First-principles data

monoclinic ZrO2 [P21/c], S on O's site, charge +1, spin 1/2, on the O site with 3 Zr at a mean 2.09 Å, about C1 symmetry by DFT-HSE06 (remark: this charge is never the stable one) → total net spin on oxygen atoms 0.43 electrons, total net spin on sulfur atoms 0.55 electrons, total net spin on zirconium atoms 0.02 electrons
α-quartz O2Si [No. 154], Re_Si, 0 charge state, S = 1/2, symmetry close to C2 by r²SCAN on HSE06 geometries → total net spin on oxygen atoms 0.25 electrons, total net spin on rhenium atoms 0.72 electrons, total net spin on silicon atoms 0.02 electrons
antiferrodistortive O3SrTi, Pt_Ti, +1 charge state, S = 1/2, symmetry close to C1 by DD-PBE0 on HSE06 geometries (remark: some of the distortion may be the host's own) → total net spin on oxygen atoms 0.58 electrons, total net spin on platinum atoms 0.43 electrons, total net spin on strontium atoms 0.01 electrons, total net spin on titanium atoms -0.01 electrons